Computed values

Compound; Space group; Case; Method; Volume per atom [Å³ per atom]
Y2CS; R3m; -; PET-OMat-S+D3(BJ) (machine-learned potential); 18.6
IrCoTi8; P21/m; (2,2) superlattice; SG4; 15.2
Ge4N4SO; Cm; -; SevenNet-l3i5 (machine-learned potential); 15.0
CuAgRbCsTe2; P3m1; (1,1) superlattice; DFT (PBEsol); 33.4
CrMnWReTa4; Pm; (2,2) superlattice; r²SCAN+rVV10; 15.4
AlPt2; I4/mmm; -; optPBE-vdW; 15.1
PtAg3; Pm-3m; -; EAM (force field); 15.9
Ni2SrBaS6; P-3m1; (2,2) superlattice; PET-OMat-S (machine-learned potential); 21.3
Ga2Hf4BC; R3m; (1,1) superlattice; PET-OMat-S (machine-learned potential); 17.1
CuCo4Nb; F-43m; -; WC; 11.7
PbAgNi2; I4/mmm; -; DFT (PBEsol); 14.8
RbCsBr2Cl4; P-3m1; (3,3) superlattice; HSE06 hybrid DFT; 33.8